Computed values

an interstitial O2 molecule in amorphous InGaZnO4 (cooled at 3 K/ps), mean over sites beside voids | HSE06 (relaxed in HSE06) (remark: a learned potential made the glass; not checked against measurements, and a related check on crystals missed) | transition level below conduction band (0/-2): 0.57 eV | transition level below conduction band (0/-1): 0.68 eV | transition level below conduction band (-1/-2): 0.46 eV
STHs (O-O peroxide defect, q = +2) in a-In-Ga-O (In/Ga = 3/1), located within a few Å of an O atom contributing to the VBM, whose bonds to In were originally 2.01, 2.09 and 2.11 Å long | HISS (remark: a learned potential made the glass; not checked against measurements, and a related check on crystals missed; one site in one model) | transition level below conduction band (+2/0): 1.58 eV | transition level above valence band (+2/0): 1.67 eV
O_i in a-In-Ga-Zn-O (In:Ga:Zn = 1:3:2), at a site where it rests at charge 0 as a peroxide ion, with O bonded to Zn at 1.98 Å, Zn at 2.07 Å, and O bonded to Ga at 1.85 Å, Ga at 2.13 Å | HSE06 (remark: a learned potential made the glass; not checked against measurements, and a related check on crystals missed; the RPA puts such levels lower in energy; one site in one model; includes a lasting rearrangement of the glass) | transition level below conduction band (0/-2): 1.14 eV
molecular O2 trapped interstitially in an amorphous In/Ga/Zn oxide, In:Ga:Zn = 1:2:1, site adjoining a void, optimized at q = 0 to O2 of spin multiplicity 3, one O with a 2.37 Å bond to Zn, the other with no M–O bond | r²SCAN (remark: a learned potential made the glass; not checked against measurements, and a related check on crystals missed; one site in one model; includes a lasting rearrangement of the glass) | transition level below conduction band (0/-2): 0.52 eV | transition level below conduction band (0/-1): 0.65 eV | transition level below conduction band (-1/-2): 0.39 eV
OH on N's site in free-standing monolayer h-BN | dielectric-dependent range-separated hybrid r2SCAN (remark: the conduction band edge is a weakly bound state; such values missed their lab check) | transition level below conduction band (+2/0): 6.66 eV
N on O's site in amorphous In-Ga-Zn oxide (In:Ga:Zn = 2:1:2), at an O site originally bonded to Zn at 1.93 Å, Zn at 1.93 Å, In at 2.16 Å, In at 2.22 Å | r²SCAN (remark: a learned potential made the glass; not checked against measurements, and a related check on crystals missed; the RPA puts such levels lower in energy; one site in one model) | transition level below conduction band (+1/-1): 0.74 eV